Computed values

formula & symmetry & system & method & result \\
\hline
trigonal tantalum platinum selenide TaPtSe$_4$ & P-3m1, No. 164 & neutral Ta$_{i}$ center, 24-atom cell & r2SCAN+rVV10 & near-Fermi-level density of states (DOS, window half-width ≈ 0.4 eV) 0.412 states/eV per atom \\
Al2GaN3 & I4/mmm & S substituting for N (next to 2 Al and 4 Ga), 1 in 15 & GGA-PBEsol & cell parameter a 2.946 Å; lattice parameter c 12.75 Å; average distance from the dopant site to its 6 nearest neighbors 2.272 Å; relative change in volume per atom 6.378 % \\